Calculated properties

r2SCAN+SOC run on platinum silicide Pt2Si [I4/mmm], Bi_Pt center, sublattice concentration 1/32 finished: substitutional energy = 4.56 eV
r2SCAN meta-GGA run on lead aluminum sulfide PbAl2S4 [P4/nbm] finished: formation energy from the elements = -1.13 eV/atom
GGA-PBEsol run on Fe-Co-Pd-Ni compound Fe6Co4PdNi [P2/m], V_Co (q = 0) center (site 2 of 2), 24-atom simulation cell finished: near-Fermi-level density of states (DOS, window half-width ≈ 0.4 eV) = 0.944 states/eV per atom, spin polarization ratio near the Fermi energy = -64.68 %, total spin moment per cell = 47.18 μB, largest atomic spin magnetic moment = 2.837 μB
HSE06 hybrid DFT run on lead cadmium tin sulfide PbCdSnS3 [P3m1] finished: formation energy from the elements = -0.51 eV/atom
HSE06+D3(BJ) run on niobium molybdenum rhenium sulfide NbMo2ReS8 [Pmm2] finished: near-Fermi-level density of states (DOS, window half-width ≈ 0.4 eV) = 0.234 states/eV per atom
MACE-MPA-0 (machine-learned potential) run on Fe-Pt-Pd compound Fe5Pt3Pd2 [P4/mmm] (remark: without LO-TO splitting) finished: highest-frequency Γ mode without LO–TO splitting = 234 cm⁻¹
GGA-PBEsol run on Zn2Mg2S3Te [Cm], (010) facet, 4.0 Å thick film finished: IP = 6.18 eV
vdW-DF2 run on Cu3Au-type Cu3Pd finished: near-Fermi-level density of states (DOS, window half-width ≈ 0.4 eV) = 0.337 states/eV per atom
r2SCAN meta-GGA run on ordered K0.2Na0.8I [Immm], (100) facet, 9.2 Å thick film finished: calculated Eg^dir = 3.967 eV
GGA-PBEsol run on Hf-Co-Zn compound Hf5CoZn4 [P4/mmm] finished: near-Fermi-level density of states (DOS, window half-width ≈ 0.2 eV) = 0.474 states/eV per atom
r2SCAN meta-GGA run on LaPd2Ge [Pnma] finished: near-Fermi-level density of states (DOS, window half-width ≈ 0.4 eV) = 0.389 states/eV per atom
GGA-PBEsol run on zirconium molybdenum carbide Zr2Mo2C3 [R3m], (11-20) facet, 7.9 Å thick film finished: workfunction = 3.48 eV
r2SCAN+rVV10 run on La-Ru-Sn compound LaRuSn3 [I4mm], Zn_Sn center (6-fold site), sublattice concentration 1/15 finished: near-Fermi-level density of states (DOS, window half-width ≈ 0.4 eV) = 0.459 states/eV per atom
r2SCAN meta-GGA run on Fe-Ga compound Fe5Ga [C2/m], (100) facet, 10.3 Å thick film finished: surface energy σ = 2.45 J/m2
r2SCAN meta-GGA run on MnAl [Pm-3m], Be substituting for Mn, 6.25% Be finished: near-Fermi-level density of states (DOS, window half-width ≈ 0.4 eV) = 0.499 states/eV per atom, spin polarization ratio near the Fermi energy = -40.24 %, total spin moment per cell = 47.77 μB, largest atomic spin magnetic moment = 3.303 μB
MS-PBEl run on Mg-Ir-Al compound Mg2IrAl3 [R-3m], Mg_Al (q = 0) center, 24-atom simulation cell finished: near-Fermi-level density of states (DOS, window half-width ≈ 0.4 eV) = 0.325 states/eV per atom